Formula  Symmetry  Method  Result
CoTe2O5  No. 62  r2SCAN+U shifted to the HSE06 gap  n_a(589 nm) 2.19; index of refraction along b at a wavelength of 589 nm 2.25; refractive index n_c at 589 nm 2.11
C8H14ClGaN6S2  No. 2  r2SCAN+rVV10 shifted to the HSE06 gap  refractive index at 39° from [001] at a wavelength of 589 nm 1.67; refractive index at 589 nm in a direction 26° from the b axis 2.07; refractive index at 589 nm in a direction 40° from the a axis 2.95